{"formula": "ScAlN2", "sg": "P2/m", "case": "neutral H interstitial, 24-atom cell, from the pure elements", "xc": "r2SCAN", "E_f [eV]": 2.20}
{"formula": "ZnScLa2", "sg": "#99", "case": "neutral hydrogen interstitial (H_{i}), relative to the pure elements, supercell of 32 atoms", "xc": "PBEsol", "E_f [eV]": -0.92}
{"formula": "W2AgCuAl8", "sg": "P312", "case": "neutral W vacancy (next to 9 Al and 3 Cu), 36-atom cell, from the pure elements", "xc": "r²SCAN+SOC", "remark": "doubtful: it includes the strain energy of another functional's geometry", "E_f [eV]": 1.34}
{"formula": "Sr4Sb3", "sg": "#220", "case": "neutral antimony-on-strontium antisite defect (SbSr), in the strontium-rich limit, using a cell of 28 atoms", "xc": "rMS-RPBEl", "E_f [eV]": 3.88}
{"formula": "La8P4S3", "sg": "#12", "case": "neutral sulfur vacancy (VS) (site 1 of 2), relative to the pure elements, supercell of 30 atoms", "xc": "HSE06", "remark": "doubtful: it includes the strain energy of another functional's geometry", "E_f [eV]": 5.05}
{"formula": "TiTaMoRu", "sg": "F-43m", "case": "neutral Ru-on-Ti antisite, 32-atom cell, from the pure elements", "xc": "HSE06", "remark": "doubtful: it includes the strain energy of another functional's geometry", "E_f [eV]": 0.88}
{"formula": "Ga4CoIr2", "sg": "#166", "case": "neutral iridium-on-cobalt antisite defect (IrCo), relative to the pure elements, supercell of 28 atoms", "xc": "HSE06", "remark": "doubtful: it includes the strain energy of another functional's geometry", "E_f [eV]": -0.88}
{"formula": "Zn4CdS2Te3", "sg": "#8", "case": "neutral sulfur vacancy (VS) (next to 4 Zn), relative to the pure elements, supercell of 30 atoms", "xc": "vdW-DF-cx", "remark": "doubtful: it includes the strain energy of another functional's geometry", "E_f [eV]": 3.28}
{"formula": "Sr2BaS3", "sg": "#164", "case": "neutral strontium vacancy (VSr), relative to the pure elements, supercell of 24 atoms", "xc": "PBEsol", "E_f [eV]": 7.63}
{"formula": "Zn6CdMgSe8", "sg": "#115", "case": "neutral zinc vacancy (VZn) (site 1 of 2), relative to the pure elements, supercell of 32 atoms", "xc": "MACE-MPA-0 (machine-learned potential)", "E_f [eV]": 2.27}
{"formula": "AlFe3Y2", "sg": "#194", "case": "neutral yttrium-on-iron antisite defect (YFe), relative to the pure elements, supercell of 36 atoms", "xc": "r2SCAN", "remark": "doubtful", "E_f [eV]": 0.79}
{"formula": "InZn2LaMg", "sg": "#119", "case": "neutral zinc-on-magnesium antisite defect (ZnMg), relative to the pure elements, supercell of 25 atoms", "xc": "PBEsol", "E_f [eV]": 0.01}
{"formula": "GaBAs2", "sg": "#42", "case": "neutral gallium-on-boron antisite defect (GaB) (site 1 of 2), relative to the pure elements, supercell of 32 atoms", "xc": "vdW-DF2", "E_f [eV]": -0.79}
{"formula": "Pt4Ca3Si2", "sg": "#12", "case": "neutral platinum vacancy (VPt) (9-fold site), relative to the pure elements, supercell of 27 atoms", "xc": "PBEsol", "E_f [eV]": 1.71}
{"formula": "PbSrTeO6", "sg": "#149", "case": "neutral interstitial lead (Pb_{i}), relative to the pure elements, supercell of 27 atoms", "xc": "HSE06", "remark": "doubtful: it includes the strain energy of another functional's geometry", "E_f [eV]": 0.86}
{"formula": "Pd14FeNb", "sg": "#123", "case": "neutral iron-on-palladium antisite defect (FePd) (site 4 of 5), relative to the pure elements, supercell of 32 atoms", "xc": "r²SCAN+rVV10", "E_f [eV]": -0.06}
{"formula": "TiSc4N5", "sg": "#139", "case": "neutral scandium vacancy (VSc) (site 1 of 2), relative to the pure elements, supercell of 50 atoms", "xc": "PET-OMat-S (machine-learned potential)", "E_f [eV]": 5.94}
{"formula": "Ga3Ag4MgSr2", "sg": "#115", "case": "neutral gallium vacancy (VGa) (4-fold site), relative to the pure elements, supercell of 30 atoms", "xc": "PBEsol", "E_f [eV]": 1.47}
{"formula": "Pd3PtFe12", "sg": "#229", "case": "neutral iron vacancy (VFe), relative to the pure elements, supercell of 32 atoms", "xc": "SevenNet-0 (machine-learned potential)", "E_f [eV]": 1.18}
{"formula": "AlCuNiNb", "sg": "#216", "case": "neutral aluminum-on-niobium antisite defect (AlNb), relative to the pure elements, supercell of 32 atoms", "xc": "HSE06", "remark": "doubtful: it includes the strain energy of another functional's geometry", "E_f [eV]": -0.77}
{"formula": "Al4Pt3IrY2", "sg": "#115", "case": "neutral yttrium vacancy (VY), relative to the pure elements, supercell of 40 atoms", "xc": "HSE06", "remark": "doubtful: it includes the strain energy of another functional's geometry", "E_f [eV]": 4.37}
{"formula": "Ca2Cu3Ga", "sg": "P63/mmc", "case": "neutral Ga vacancy, 36-atom cell, from the pure elements", "xc": "HSE06", "remark": "doubtful: it includes the strain energy of another functional's geometry", "E_f [eV]": 2.13}
{"formula": "Ta3Sr2NaO9", "sg": "#164", "case": "neutral sodium-on-strontium antisite defect (NaSr), relative to the pure elements, supercell of 30 atoms", "xc": "BEEF-vdW", "remark": "doubtful: it includes the strain energy of another functional's geometry", "E_f [eV]": 0.93}
{"formula": "PdNb3", "sg": "#223", "case": "neutral hydrogen interstitial (H_{i}), in the niobium-rich limit, using a cell of 32 atoms", "xc": "r2SCAN", "E_f [eV]": -0.08}
{"formula": "Zn3CdCsAs3", "sg": "#25", "case": "neutral arsenic vacancy (VAs) (next to 2 Cd and 2 Zn), relative to the pure elements, supercell of 32 atoms", "xc": "PET-OMat-S (machine-learned potential)", "E_f [eV]": 1.05}
{"formula": "double perovskite InOsCa2O6", "case": "neutral oxygen vacancy (VO) (next to 1 Ca, 1 In and 1 Os), relative to the pure elements, supercell of 40 atoms", "xc": "r²SCAN+rVV10", "remark": "not the ground state", "E_f [eV]": 4.80}
{"formula": "Ge5Si11", "sg": "#156", "case": "neutral silicon vacancy (VSi) (site 7 of 11), in the silicon-rich limit, using a cell of 64 atoms", "xc": "r2SCAN", "remark": "doubtful: the cell, or its vacuum, may be too small for this result", "E_f [eV]": 2.90}
{"formula": "Ag6SrBa2", "sg": "#162", "case": "neutral hydrogen interstitial (H_{i}), relative to the pure elements, supercell of 27 atoms", "xc": "r²SCAN+D3(BJ)-ATM+SOC", "remark": "doubtful: it includes the strain energy of another functional's geometry", "E_f [eV]": -0.08}
{"formula": "MoNb4S10", "sg": "#160", "case": "neutral sulfur vacancy (VS) (site 5 of 10), relative to the pure elements, supercell of 45 atoms", "xc": "r²SCAN+D3(BJ)", "E_f [eV]": 2.61}
{"formula": "Ge7Si5C2", "sg": "R3m", "case": "neutral Ge vacancy (site 7 of 7), 42-atom cell, from the pure elements", "xc": "LDA", "remark": "doubtful: it includes the strain energy of another functional's geometry", "E_f [eV]": 2.90}
{"formula": "In10NiLa2", "sg": "#139", "case": "neutral lanthanum vacancy (VLa), relative to the pure elements, supercell of 26 atoms", "xc": "PBEsol", "remark": "doubtful", "E_f [eV]": 2.08}
{"formula": "OsRuSe4", "sg": "#10", "case": "neutral ruthenium vacancy (VRu), relative to the pure elements, supercell of 24 atoms", "xc": "optPBE-vdW", "E_f [eV]": 1.67}